{"compound": "amorphous InZnO_x (In/Zn = 5/1)", "system": "In atom (bonded to 5 O; to 6 O without the defect; 3.47 Å from the defect) at an O vacancy (charge +2; the missing O was bonded to 4 In; nearest metals In at 2.3 Å, In at 2.7 Å, In at 2.7 Å, In at 2.9 Å and In at 3.5 Å)", "method": "HSE06 on r2SCAN geometries", "remark": "such values missed their lab check, which had only other elements; a learned potential made the glass; includes a lasting rearrangement of the glass; the sign means little, as η is near 1", "quadrupole coupling C_Q of ¹¹⁵In [MHz]": 275}
{"compound": "amorphous InZnO_x (In/Zn = 2/1)", "system": "In atom (bonded to 6 O at 2.04 to 2.39 Å), no defects, quench #3", "method": "r2SCAN", "remark": "such values missed their lab check, which had only other elements; a learned potential made the glass", "quadrupole coupling C_Q of ¹¹⁵In [MHz]": -227, "field-gradient asymmetry η": 0.79}
{"compound": "amorphous In-Ga-Zn oxide (In:Ga:Zn = 3:2:1)", "system": "In atom (with a share of the trapped electrons; neighbours O at 2.08, 2.13 and 2.18 Å; nearest metal In at 2.92 Å; 1.67 Å from the defect) at an O vacancy (charge 0; the missing O was bonded to 4 In; nearest metals In at 1.7 Å, In at 2.1 Å, In at 2.1 Å, In at 2.3 Å and Ga at 3.3 Å)", "method": "r2SCAN", "remark": "such values missed their lab check, which had only other elements; a learned potential made the glass", "quadrupole coupling C_Q of ¹¹⁵In [MHz]": -208, "field-gradient asymmetry η": 0.61}
{"compound": "amorphous phase of In-Ga-Zn-O with 3:1:1 cation stoichiometry", "system": "In atom (bonded to 5 O at 2.04 to 2.19 Å), no defects, quench #7", "method": "HSE06 on r2SCAN geometries", "remark": "such values missed their lab check, which had only other elements; a learned potential made the glass", "quadrupole coupling C_Q of ¹¹⁵In [MHz]": 323}
{"compound": "amorphous InGaO_x (In/Ga = 2/1)", "system": "In atom (bonded to 5 O; to 6 O without the defect; 2.48 Å from the defect) at an O vacancy holding one H (charge +1; as H on metal; the missing O was bonded to 4 In; nearest metals In at 2.0 Å, In at 2.3 Å, In at 2.4 Å, In at 2.5 Å and In at 3.3 Å)", "method": "LAK on r2SCAN geometries", "remark": "such values missed their lab check, which had only other elements; a learned potential made the glass; includes a lasting rearrangement of the glass", "quadrupole coupling C_Q of ¹¹⁵In [MHz]": -219}